{"compound": "the fifth transition state in the aqueous cleavage of the Ge-N bond of GeF3-NH2 (a cluster model of the oxidised surface of a nitride of Ge) by F⁻", "system": "3 further explicit waters, etchant at 1 mol/L, associative path; at this point: Ge-N breaks", "method": "B3LYP-D4/C-PCM", "Ge–N distance to the leaving group [angstrom]": 2.964, "magnitude of the unstable-mode frequency [cm^-1]": 155}
{"compound": "fourth transition state in the aqueous cleavage of the Ge-N bond of GeF3-NHGe(OH)3 (a cluster model of the oxidised surface of a nitride of Ge) by HF2⁻", "system": "3 further explicit waters, etchant at 1 mol/L, associative path; at this point: Ge-F forms and H transfer", "method": "B3LYP-D4/C-PCM", "Ge–N distance to the leaving group [angstrom]": 1.979, "magnitude of the unstable-mode frequency [cm^-1]": 59, "forming Ge–F bond distance [angstrom]": 2.984, "attack angle relative to the bond to the leaving group [degrees]": 69}